First-principles data

With HSE06//r2SCAN+rVV10, we obtain for the reaction OH(surface) + 1/2 F2(g) → F(surface) + 1/2 O2(g) + 1/2 H2(g) on hydroxylated α-Al2O3(0001), with 15.3 bridging OH per nm², after replacing 5.1 OH per nm² by F (1.37 nm² cell) (remark: not checked against measurements) a mean energy change of the reaction on going from zero to this coverage of -1.01 eV. Calculations on the reaction H(g) → H(surface) on initially bare Si(111), with adatoms and rest atoms (2×2), after adsorbing 5.2 H per nm² (1.53 nm² cell) with RPBE//r2SCAN+rVV10 (remark: r2SCAN+rVV10 missed its lab check on metals; a rebuilt layer, which a real surface needn't reach) yield a mean energy change of the reaction on going from zero to this coverage of -3.06 eV. Calculations on the reaction OH(surface) + HBr(g) → Br(surface) + H2O(g) on hydroxylated anatase TiO2(001), with 4.7 terminal OH per nm², after replacing 3.1 OH per nm² by Br (1.28 nm² cell) with rev-vdW-DF2//r2SCAN+rVV10 (remark: not checked against measurements) yield a mean energy change of the reaction on going from zero to this coverage of -0.06 eV and an incremental reaction energy, averaged from 1.6 per nm² up to this coverage of -0.04 eV. With rev-vdW-DF2//r2SCAN+rVV10, we obtain for the reaction HCl(g) → Cl(surface) + 1/2 H2(g) on initially bare NiSi(010) surface (Pnma, shortest axis b) at an adsorbed Cl coverage of 14.2 nm⁻² (simulation cell with a 1.13 nm² cross-section parallel to the surface) (remark: not checked against measurements; a rebuilt layer, which a real surface needn't reach; the starting surface has a lower form) a mean energy change of the reaction on going from zero to this coverage of -0.81 eV. Calculations on the reaction HCl(g) → Cl(surface) + 1/2 H2(g) on initially bare InP(110), after adsorbing 8.2 Cl per nm² (1.47 nm² cell) with RPBE//r2SCAN+rVV10 (remark: r2SCAN+rVV10 missed its lab check on metals; a rebuilt layer, which a real surface needn't reach) yield a mean energy change of the reaction on going from zero to this coverage of -0.43 eV. Calculations on the reaction N(surface) + 3/2 F2(g) → 3 F(surface) + 1/2 N2(g) on AlN(10-10), with one F on each top Al and one H on each top N, after replacing 4.3 N per nm² by 3 F each (simulation cell with a 0.93 nm² cross-section parallel to the surface) with r2SCAN+rVV10 (remark: not checked against measurements; a rebuilt layer, which a real surface needn't reach) yield a mean energy change of the reaction on going from zero to this coverage of -10.59 eV. Calculations on the reaction O(surface) + H2S(g) → S(surface) + H2O(g) on previously adsorbate-free noncrystalline InGaZnO<sub>4</sub> surface in which 6.0 oxygen atoms per nm² have been exchanged for sulfur (simulation cell with a 1.16 nm² cross-section parallel to the surface) with rev-vdW-DF2//r2SCAN+rVV10 (remark: not checked against measurements; a rebuilt layer, which a real surface needn't reach; one patch of a glass that a learned potential made) yield a mean energy change of the reaction on going from zero to this coverage of -1.03 eV and an incremental reaction energy, averaged from 3.4 per nm² up to this coverage of -0.85 eV. Calculations on the reaction N(g) → N(surface) on bare Cu(110) following nitrogen adsorption, 8.4 × 10¹⁴ cm⁻² N added (simulation cell with a 0.72 nm² cross-section parallel to the surface) with rev-vdW-DF2//r2SCAN+rVV10 (remark: r2SCAN+rVV10 missed its lab check; a rebuilt layer, which a real surface needn't reach) yield a mean energy change of the reaction on going from zero to this coverage of -4.56 eV.